PET-OMat-S (machine-learned potential) run on Ag5InSn (P4/mmm), Ga_Sn center, 1 of 4 replaced finished: substitution energy = 0.06 eV
r²SCAN+D3(BJ)-ATM run on HfSn2PtSe8, 2D form finished: VBM depth below vacuum = 5.97 eV
r²SCAN run on Mg6TeSe5 (C2/m) finished: calculated band-gap energy = 2.03 eV
HSE06 run on LaAuZn2Si(010) (Imm2), 12.7 Å thick finished: calculated band-gap energy = 0.00 eV
r²SCAN run on Ge3C2(110) (Imm2), 8.1 Å thick finished: surface energy σ = 1.78 J/m^2
r²SCAN+rVV10 run on RbGaCr2O8 (C2/m), V substituting for Cr, 1 in 6 finished: calculated energy gap between occupied and unoccupied states = 0.334 eV
HSE03 run on gadolinium tritelluride (GdTe3) (Cmcm), 2D form, 2L finished: calculated band-gap energy = 0.00 eV
PBEsol run on La5GdPtMg2 (Amm2) finished: mass density = 6.787 g/cc, average nearest-neighbor distance = 3.169 Å, unit cell dimension a = 3.688 Å, cell parameter along the b axis = 15.89 Å, c lattice constant = 9.145 Å, mean interatomic distance between lanthanum and its 2 nearest neighbouring atoms = 3.129 Å
v2-sregTM run on Pt2GeSi2(100) (P2_1/m), 11.9 Å thick finished: electronic density of states near the Fermi level (within about 0.2 eV) = 0.417 states/eV per atom
r²SCAN+SOC run on HfMo2N3(10-10) (P6_322), 8.7 Å thick (remark: doubtful: the differences between the cells may be largely numerical noise or rounding) finished: vacuum work function = 3.38 eV
LDA run on Li2SrAsH(100) (Cmcm), 8.4 Å thick finished: VBM depth below vacuum = 3.99 eV
rev-vdW-DF2 run on Heusler ZrNi2Ga(110), 4.3 Å thick finished: vacuum work function = 3.98 eV
SCAN run on CaMgP2Te3Se3 (P1) (remark: doubtful: it includes the strain energy of another functional's geometry) finished: alloy formation enthalpy from the R3 parent compounds CaMgP2Se6 and CaMgP2Te6 = 9.169 meV/atom
r²SCAN+D3(BJ)-ATM run on ZrGeO4 (I41/a), Bi substituting for Zr, 25% Bi (remark: doubtful: the cells may be in different spin or electronic states, so their differences needn't come from the stated change) finished: calculated largest Eg near the Fermi energy = 3.076 eV, calculated energy gap between occupied and unoccupied states = 0.000 eV
PBEsol run on InSn2Sb (I-42d) finished: heat of formation = 0.05 eV/atom
LDA run on Nb4VIr5 (P4/mmm), (110) surface, 8.0 Å film finished: vacuum work function = 4.36 eV
HSEsol run on AuCu3-type YbTl3(111), 10.9 Å thick (remark: doubtful) finished: electronic density of states near the Fermi level (within about 0.2 eV) = 0.440 states/eV per atom
PBEsol run on L12 Cu3Zn(111), 8.4 Å thick finished: surface energy σ = 1.46 J/m^2
r²SCAN run on CoCu3Sn6(001) (P2_1/c), 13.7 Å thick finished: average nearest-neighbor distance = 2.564 Å, vertical distance between the film's topmost and bottommost nuclei = 13.11 Å, minimum nearest-neighbour distance = 2.408 Å
r²SCAN+rVV10 run on Sc6TeO12 (R-3), Pb_Sc center, 1 of 12 replaced (remark: doubtful: the cell isn't fully relaxed) finished: substitution energy = 8.34 eV
LDA run on In3Sn3GaBi (Pmm2) (remark: doubtful: it includes the strain energy of another functional's geometry) finished: alloy formation enthalpy from the P4/mmm parent compounds In6GaBi and Sn6GaBi = -5.342 meV/atom
optPBE-vdW run on Mg2Pd3Sn2(11-20) (R3m), 11.2 Å thick (remark: doubtful) finished: electronic density of states near the Fermi level (within about 0.2 eV) = 0.467 states/eV per atom
HISS run on Sc4Al3N7 (C2/m) finished: calculated largest Eg near the Fermi energy = 2.348 eV, calculated energy gap between occupied and unoccupied states = 2.348 eV
WC run on CsCl-type LaAg(110), 13.3 Å thick (remark: doubtful: it includes the strain energy of another functional's geometry) finished: surface energy σ = 0.86 J/m^2
r²SCAN+SOC run on La2GaTe(001) (Cmcm), 4.4 Å thick (remark: doubtful: it includes the strain energy of another functional's geometry) finished: surface energy σ = 0.79 J/m^2
HLE16 run on CuBiO3, slab cut parallel to the (001) plane, approximately 13 Å thick, indexed in the unit cell of the ordered structure finished: VBM depth below vacuum = 6.76 eV
HSE06 run on Ag4CuZn5(110) (P4/mmm), 8.3 Å thick (remark: doubtful) finished: electronic density of states near the Fermi level (within about 0.2 eV) = 0.184 states/eV per atom
optB88-vdW run on Zr3PdZn2 (P4/mmm), V_Pd^{0} center, 24-atom cell, chemical potentials of the pure elements (remark: doubtful: it includes the strain energy of another functional's geometry) finished: energy of formation = 2.21 eV
PBEsol run on Mg3PtPd, slab cut parallel to the (001) plane, approximately 9 Å in thickness, {110}-oriented in the parent tetragonal frame, silver in place of the outermost magnesium finished: average nearest-neighbor distance = 2.624 Å, vertical height h between the lowest and highest atoms = 6.800 Å, first-neighbor distance from a substitutional site to the film's host atoms = 2.724 Å
optB88-vdW run on C15 TiCo2 (Fd-3m), Nb substituting for Ti, 1 in 8 (remark: doubtful: it includes the strain energy of another functional's geometry) finished: substitution energy = 0.55 eV
r²SCAN run on Zr4GaC2P (P-6m2), Hf_Zr center (site 2 of 2), 25% Hf doping finished: electronic density of states near the Fermi level (within about 0.4 eV) = 0.347 states/eV per atom
PBEsol run on Ba2CoTaO6 (Fm-3m), Hf_Ta center, 1 of 4 replaced finished: substitution energy = -0.08 eV